Calculations on a neutral O vacancy (next to 1 Ti and 2 V) in TiVO4 (Pnc2) (24-atom cell) with PBEsol yield an electronic density of states near the Fermi level (within about 0.4 eV) of 0.440 states/eV per atom, a near-E_F spin polarization of 87.48 %, a net μ_spin per cell of 6 Bohr magnetons and a maximum local spin moment of 1.103 Bohr magnetons.

With mBEEF, we obtain for WCo2Al (No. 123) an electronic density of states near the Fermi level (within about 0.4 eV) of 0.446 states/eV per atom.

Calculations on substitutional P on the Te site (site 3 of 3) in Zr5Te6 (No. 164) (1 of 18 replaced) with r²SCAN yield an electronic density of states near the Fermi level (within about 0.4 eV) of 0.555 states/eV per atom.

With r2SCAN+D3(BJ), we obtain for substitutional As on the Te site in Sc2GeTe (No. 166) (1 of 7 replaced) an electronic density of states near the Fermi level (within about 0.4 eV) of 0.246 states/eV per atom.

With r²SCAN, we obtain for substitutional Al on the Hg site in mercury chromium selenide (No. 141) (1 of 4 replaced) an electronic density of states near the Fermi level (within about 0.4 eV) of 0.177 states/eV per atom, a near-E_F spin polarization of 83.27 %, a net μ_spin per cell of 24.83 Bohr magnetons and a maximum local spin moment of 3.167 Bohr magnetons.

With r2SCAN+D3(BJ)+SOC, we obtain for Se substituting for S in Ag3GeS4 (I-42m) (1 in 16) an electronic density of states near the Fermi level (within about 0.4 eV) of 0.528 states/eV per atom.

Calculations on a neutral Sn vacancy (site 2 of 3) in Sr2Zn5Sn3 (P4mm) (30-atom cell) with r2SCAN+D3(BJ) yield an electronic density of states near the Fermi level (within about 0.4 eV) of 0.305 states/eV per atom.

With HSE06, we obtain for TaIrCo (P63/mmc) an electronic density of states near the Fermi level (within about 0.4 eV) of 0.501 states/eV per atom, an isotropic shear modulus μ (Hill approximation) of 151.0 GPa, a Young's modulus (Voigt–Reuss–Hill average) of 390.2 GPa, a second-order elastic constant C11 of 546.4 GPa, a second-order elastic constant C12 of 253.8 GPa and a second-order elastic constant C13 of 159.1 GPa.